platinum pyrophosphate (P2_1/c) by HSE => ε∞ 3.52, refractive index n 1.88, birefringence 0.132, reflectivity below the band gap 0.093, electronic polarisability 13.3 Å³ per formula unit
HgZn3Se4 (Pmn21), holes by r2SCAN with spin–orbit coupling => S at carrier concentration 1e+18 cm⁻³ and T = 600 K 586 μV/K, S at carrier concentration 1e+19 cm⁻³ and T = 600 K 390 μV/K, S at carrier concentration 1e+20 cm⁻³ and T = 600 K 211 μV/K, S at carrier concentration 1e+21 cm⁻³ and T = 600 K 82 μV/K
GaKH2 (Cmcm) by r2SCAN with spin–orbit coupling => Seebeck coefficient α at 900 K without doping -202 μV/K
CrCsP2S7 (C2) by r2SCAN and HSE06 (remark: signs depend on the cell's orientation) => piezoelectric tensor component e14 -0.05 C/m², piezoelectric tensor component e16 0.06 C/m², piezoelectric tensor component e21 -0.06 C/m², piezoelectric tensor component e22 0.07 C/m², piezoelectric tensor component e23 0.04 C/m², piezoelectric tensor component e25 -0.18 C/m²